AuFePt$_{2}$ (R-3m) was studied in DFT-r2SCAN, where its a equals 2.777 Å, its lattice parameter c equals 27.41 Å, its volumetric mass density equals 17.50 g/cm^3, its nearest-neighbor distance averaged over all atoms equals 2.660 Å and its minimum atomic pair distance r$_{min}$ equals 2.621 Å.

Within DFT-HSE06, Mn$_{3}$O$_{14}$P$_{2}$Pb$_{3}$Te (P321) (remark: not the ground state) is found to have an a of 8.572 Å and a lattice parameter c of 5.342 Å.

Within DFT-r2SCAN, Mo$_{3}$Ta$_{4}$ (R-3m) is found to have an a of 4.555 Å and a lattice parameter c of 19.73 Å.

Within DFT-r2SCAN, Cu2Al3 (P-3m1) is found to have an a of 4.100 Å and a lattice parameter c of 4.990 Å. Experiment gives it a = 4.106, c = 5.094 Å (τ3).

PbO2 (Pnma) was studied in DFT-r2SCAN, where its a equals 8.087 Å, its b equals 3.511 Å and its lattice parameter c equals 5.633 Å.

La substituting for Sc in Sc4TiN4 (I4/m) (1 in 16) was studied in DFT-r2SCAN, where its a equals 7.069 Å, its lattice parameter c equals 4.573 Å, its doped-site bond distance d$_{avg}$, averaged over the 5 nearest neighbours equals 2.439 Å and its ΔV$_{atom}$/V$_{atom}$ equals 3.190 %.

Substitutional Ir on the Ru site (Ir$_\text{Ru}$) in CaO$_{6}$RuSr$_{2}$ (P2$_{1}$/c) (site fraction 1/4) was studied in DFT-r2SCAN, where its a equals 5.740 Å, its b equals 5.841 Å, its lattice parameter c equals 9.941 Å, its doped-site bond distance d$_{avg}$, averaged over the 6 nearest neighbours equals 1.923 Å and its ΔV$_{atom}$/V$_{atom}$ equals 0.289 %.

Substitutional Mo on the vanadium site (Mo$_\text{V}$) (site 2 of 2) in InO$_{8}$V$_{2}$Y (I-4m2) (site fraction 1/8) was studied in DFT-r2SCAN, where its a equals 7.016 Å, its lattice parameter c equals 6.328 Å, its doped-site bond distance d$_{avg}$, averaged over the 4 nearest neighbours equals 1.761 Å and its ΔV$_{atom}$/V$_{atom}$ equals 1.673 %.

B$_{4}$CrTa (P6/mmm) was studied in DFT-PBEsol, where its a equals 3.057 Å, its lattice parameter c equals 6.137 Å, its volumetric mass density equals 9.234 g/cm^3, its nearest-neighbor distance averaged over all atoms equals 1.957 Å and its minimum atomic pair distance r$_{min}$ equals 1.765 Å.

Within DFT-r2SCAN, In3Ga3P2As4 (P3m1) is found to have an a of 4.102 Å and a lattice parameter c of 20.34 Å.

Substitutional As on the Si site (As$_\text{Si}$) (site 1 of 4) in ordered Ge$_{0.75}$Si$_{0.25}$ (P3m1) (site fraction 1/12) was studied in DFT-r2SCAN, where its a equals 3.970 Å, its lattice parameter c equals 25.93 Å, its doped-site bond distance d$_{avg}$, averaged over the 4 nearest neighbours equals 2.488 Å and its ΔV$_{atom}$/V$_{atom}$ equals 0.343 %.

Substitutional Rh on the Mg site (Rh$_\text{Mg}$) in ilmenite-type MgO$_{3}$Si (site fraction 1/14) was studied in DFT-r2SCAN, where its a equals 4.734 Å, its lattice parameter c equals 13.66 Å, its doped-site bond distance d$_{avg}$, averaged over the 6 nearest neighbours equals 2.146 Å and its ΔV$_{atom}$/V$_{atom}$ equals 0.828 %.

Within r2SCAN+D3(BJ), InGa3Te2Se2 (R3m) is found to have an a of 3.978 Å and a lattice parameter c of 50.02 Å.

Substitutional As on the O site (As$_\text{O}$) (4-fold site) in orthorhombic LaO$_{3}$Y (site fraction 1/24) was studied in DFT-HSE06, where its a equals 6.024 Å, its b equals 8.939 Å, its lattice parameter c equals 5.919 Å, its doped-site bond distance d$_{avg}$, averaged over the 4 nearest neighbours equals 2.804 Å and its ΔV$_{atom}$/V$_{atom}$ equals 4.993 %.

Within DFT-r2SCAN, substitutional Te on the Sn site (Te$_\text{Sn}$) in ilmenite-type CaO$_{3}$Sn (site fraction 1/6) is found to have an a of 5.556 Å, a lattice parameter c of 15.23 Å, a doped-site bond distance d$_{avg}$, averaged over the 6 nearest neighbours of 2.183 Å and a ΔV$_{atom}$/V$_{atom}$ of 1.473 %.

Substitutional In on the Mg site (In$_\text{Mg}$) (site 1 of 3) in MgTe (R3m) (site fraction 1/21) was studied in DFT-HSE06, where its a equals 4.594 Å, its lattice parameter c equals 33.62 Å, its doped-site bond distance d$_{avg}$, averaged over the 4 nearest neighbours equals 2.987 Å and its ΔV$_{atom}$/V$_{atom}$ equals 1.109 %.

Substitutional Ir on the Cu site (Ir$_\text{Cu}$) in C$_{2}$CuN$_{3}$ (Cmcm) (25% Ir-doped) was studied in r2SCAN+D3(BJ), where its a equals 3.109 Å, its b equals 5.769 Å, its lattice parameter c equals 16.18 Å, its doped-site bond distance d$_{avg}$, averaged over the 2 nearest neighbours equals 1.912 Å and its ΔV$_{atom}$/V$_{atom}$ equals -6.073 %.

A (0001) film of Au$_{3}$CaZn$_{3}$ (around 10 Å in thickness, indices relative to the ordered structure's axes) was studied in DFT-PBEsol, where its a equals 8.278 Å, its nearest-neighbor distance averaged over all atoms equals 2.597 Å and its out-of-plane distance between the outermost atoms equals 9.114 Å.

A sheet of ordered Hf$_{0.6}$Zr$_{0.4}$S$_{0.8}$Se$_{1.2}$ was studied in DFT-r2SCAN, where its a equals 3.742 Å, its b equals 16.29 Å and its out-of-plane distance between the outermost atoms equals 3.252 Å.

Within DFT-r2SCAN, substitutional Ca on the Mg site (Ca$_\text{Mg}$) (next to 2 Cu, 2 La and 8 Mg) in CuLaMg$_{4}$ (P-62m) (site fraction 1/24) is found to have an a of 10.44 Å, a lattice parameter c of 4.531 Å, a doped-site bond distance d$_{avg}$, averaged over the 12 nearest neighbours of 3.247 Å and a ΔV$_{atom}$/V$_{atom}$ of 1.577 %.

Au substituting for Hf in HfSe3 (P21/m) (1 in 8) was studied in rVV10, where its a equals 5.480 Å, its b equals 3.807 Å, its lattice parameter c equals 9.612 Å, its doped-site bond distance d$_{avg}$, averaged over the 8 nearest neighbours equals 2.981 Å and its ΔV$_{atom}$/V$_{atom}$ equals 1.870 %.

Within DFT-r2SCAN, Mg$_{3}$ScZr$_{2}$ (C2/m) is found to have an a of 20.01 Å, a b of 3.156 Å and a lattice parameter c of 10.13 Å.

Within DFT-r2SCAN, substitutional Re on the Zn site (Re$_\text{Zn}$) in monoclinic O$_{4}$WZn (site fraction 1/4) is found to have an a of 4.659 Å, a b of 5.709 Å, a lattice parameter c of 5.003 Å, a doped-site bond distance d$_{avg}$, averaged over the 6 nearest neighbours of 2.038 Å and a ΔV$_{atom}$/V$_{atom}$ of 0.504 %.

Within DFT-PBEsol, In substituting for Fe in epsilon-FeSi (P213) (1 in 16) is found to have an a of 4.456 Å, a doped-site bond distance d$_{avg}$, averaged over the 13 nearest neighbours of 2.654 Å and a ΔV$_{atom}$/V$_{atom}$ of 3.646 %.